DFT (r2SCAN) run on Ga1 Mg1 Pt2(11-20) (P6_3/mmc), 10.6 Å thick film (remark: doubtful) finished: average DOS within approximately ±0.2 eV of the Fermi level = 0.407 states/eV per atom
hybrid DFT (HSE06) run on 2H-MoTe2 (P63/mmc), V substituting for Mo, 1 in 8 finished: theoretical largest spacing between adjacent energy levels near the Fermi level = 0.401 eV, theoretical E_LUMO − E_HOMO = 0.286 eV, total spin moment per cell = 1 Bohr magnetons, maximum atom-resolved spin moment = 1.425 Bohr magnetons; vs lab value: undoped MoTe2 (P63/mmc): band gap 1.0 eV (single crystal, resistivity versus temperature)
rVV10 run on S3 Se3 Sn2 Ta1 (P3m1), neutral point defect Vac_Ta, supercell size: 36 atoms, reference: pure elements finished: formation enthalpy = 2.48 eV
r2SCAN+SOC run on Cu2SnS3 (dicopper tin trisulfide) (Fdd2) (remark: doubtful: the gap is so narrow that the bands may be crossed or inverted) finished: theoretical E_g (direct) = 0.028 eV
r2SCAN+SOC run on Ba3 Ga2 Pd2(100) (Immm), 6.5 Å thick film finished: average DOS within approximately ±0.2 eV of the Fermi level = 0.732 states/eV per atom
PET-OMat-S+D3(BJ) (machine-learned potential) run on BiSb3S2Se2Te2 (Pm) finished: isotropic shear modulus μ (Hill approximation) = 17.05 GPa, aggregate Young's modulus Y (VRH) = 43.49 GPa, Γ-point frequency of the computational cell's topmost phonon branch = 239.7 cm⁻¹, excess enthalpy over a mechanical mixture of Pm Sb2SSeTe and Pm Bi2SSeTe = 3.831 meV per atom, Poisson's ratio (Hill) = 0.276
BEEF-vdW run on Co2 Ni4 Zr1(101) (I4/mmm), 7.3 Å thick film (remark: doubtful: it includes the strain energy of another functional's geometry) finished: surface formation energy = 2.18 J/m2
DFT (r2SCAN) run on Be1 Cd1 Te3 Zn1(11-20) (P3m1), 6.4 Å thick film finished: surface formation energy = 0.28 J/m2
PET-MAD-S 1.6+D3(BJ) (machine-learned potential) run on ordered Sc0.2In0.4Al0.4N (Cm) finished: isotropic shear modulus μ (Hill approximation) = 74.33 GPa, aggregate Young's modulus Y (VRH) = 194.2 GPa, Γ-point frequency of the computational cell's topmost phonon branch = 722.1 cm⁻¹, Poisson's ratio (Hill) = 0.306, longitudinal sound velocity v_l (polycrystalline) = 7.223 km s⁻¹, transverse wave speed c_T in a polycrystalline solid = 3.818 km s⁻¹
hybrid DFT (HSE06) run on Ag1 Cu2 Sb1 Te4 (I-42m), point defect As_Te, 1/20 substitution finished: average DOS within approximately ±0.4 eV of the Fermi level = 0.226 states/eV per atom
r2SCAN+rVV10 run on Ag1 Mo7 (C2/m), neutral point defect Mo_Ag, in the silver-rich limit, using a cell of 32 atoms finished: formation enthalpy = -2.46 eV
hybrid DFT (HSE06) run on ordered SnS0.5Te0.5(010) (Pmc2_1), 4.6 Å thick film finished: ionization potential = 5.60 eV
DFT (r2SCAN) run on La2 Se5 Sn1(100) (Pbam), 8.1 Å thick film finished: mean nearest-neighbor separation = 2.812 angstrom, height difference between the highest and lowest nuclei in the film = 7.151 angstrom, minimum interatomic distance = 2.603 angstrom
hybrid DFT (HSE06) run on As5 Sb3 Sc10 Se2 (Pm) finished: theoretical electronic band gap = 0.00 eV
DFT-PBEsol run on GeSi11 (C222), neutral Si vacancy (site 3 of 5), 24-atom cell, Ge-rich finished: formation enthalpy = 3.31 eV
DFT-PBEsol run on Au6 In1 (R-3) finished: average DOS within approximately ±0.4 eV of the Fermi level = 0.303 states/eV per atom